First-principles data

With the Wannier-Mott model (on r2SCAN's masses and permittivity), we obtain for 2H-WSe2 (P63/mmc) a radius of the exciton by the Wannier-Mott model of 18.2 Å and a binding energy of the exciton by the Wannier-Mott model of 0.035 eV.

With the Wannier-Mott model (on r2SCAN's masses and permittivity), we obtain for Zn3HgO4 (C2, #5) a radius of the exciton by the Wannier-Mott model of 11.2 Å and a binding energy of the exciton by the Wannier-Mott model of 0.126 eV.

Calculations on GaInS2 (R3m, #160) with the Wannier-Mott model (on r2SCAN's masses and permittivity) yield a radius of the exciton by the Wannier-Mott model of 20.7 Å and a binding energy of the exciton by the Wannier-Mott model of 0.061 eV.

With the Wannier-Mott model (on r2SCAN's masses and permittivity), we obtain for Ga4ZnAs4Te (Imm2, #44) a radius of the exciton by the Wannier-Mott model of 140.5 Å and a binding energy of the exciton by the Wannier-Mott model of 0.005 eV.